DFT results

Formula & Space group & Case & Method & Remark & Result \\
\hline
Ir & Fm-3m & Ar diffusing interstitially & r2SCAN+rVV10 + harmonic transition-state theory on rescaled r2SCAN geometries and vibrations & not checked against measurements; the small cell strains the interstitial, raising its energy; the small cell strains the saddle, raising its energy; most of the impurity would be trapped at vacancies, so a measured diffusivity would be lower & common logarithm of the diffusion constant in m² s⁻¹ at 100 °C -22.0; common logarithm of the diffusion constant in m² s⁻¹ at 400 °C -14.9; common logarithm of the diffusion constant in m² s⁻¹ at 800 °C -11.5; activation energy for diffusion from the Arrhenius slope at 400 °C 1.19 eV; common logarithm of the diffusion frequency factor D₀ in m²/s at 400 °C -6.0 \\
amorphous multicomponent oxide with In, Ga and Zn cations in a mole ratio of 1:3:6 & - & O atom (bonded to 2 Ga and 1 Zn; 3.45 Å from the defect) at an O vacancy (charge +2; the missing O was bonded to 1 In and 3 Zn; nearest metals Zn at 2.2 Å, Zn at 2.2 Å, Zn at 2.3 Å, In at 2.4 Å and Zn at 3.0 Å) & HSE06 on r2SCAN geometries & such values missed their lab check; a learned potential made the glass; includes a lasting rearrangement of the glass; the sign means little, as η is near 1 & nuclear quadrupole coupling constant C_Q of ¹⁷O 5.55 MHz \\
bare amorphous Al2O3 & - & C atom (in C5H7O2; bonded to 3 H and C; one of 2 alike) of reacted acetylacetone (enol) (split into C5H7O2 (on Al) and H (on O)), coverage 0.90 per nm² & r2SCAN+rVV10 & one small patch, and a learned potential made the glass; other products may be lower & distance from C to its nearest bonded H neighbour 1.09 Å; d$_{max}$(C–H) 1.10 Å; bond distance R(C–C) 1.49 Å; height above the topmost non-hydrogen atom of the adsorbate-free surface 1.7 Å \\
monoclinic ZrO2 & P21/c & Sr on Zr's site next to Ti on Zr's site, in its lowest form at each charge & hybrid DFT (HSE06) & the pair may not be bound; the supercell may bias an open shell's anisotropy; not checked against measurements & (-2/-3) charge transition level above the VBM at -1.5% hydrostatic volume change 4.466 eV; (-2/-3) charge transition level above the VBM at +1.5% hydrostatic volume change 4.348 eV; Fermi level above E$_V$ at which the stable charge state changes between -2 and -3, with -2% biaxial strain in the (001) plane 4.687 eV; Fermi level above E$_V$ at which the stable charge state changes between -2 and -3, with +2% biaxial strain in the (001) plane 4.183 eV; (-2/-3) charge transition level above the VBM at -1% strain under uniaxial stress along [100] 4.460 eV; (-2/-3) charge transition level above the VBM at +1% strain under uniaxial stress along [100] 4.344 eV \\